SevenNet-0 (machine-learned potential) predicts that trigonal GaAl2As3 (P3m1) (+1.5% (0001) biaxial strain) has a volume of 24 Å³/atom.

PBE+D3(BJ) gives monoclinic W3MoS4Se4 (Cm) (biaxially strained by +1.6% in the (100) plane, cell otherwise fixed) a theoretical band gap of 0.8 eV.

MACE-MPA-0 (machine-learned potential) gives monoclinic TiTaWVC2 (Pm) (+1.5% [100] uniaxial strain) a volume of 13 Å³/atom.

MACE-MPA-0 (machine-learned potential) gives tetragonal PbCuO2 (P4/mmm) a volume of 14 Å³/atom.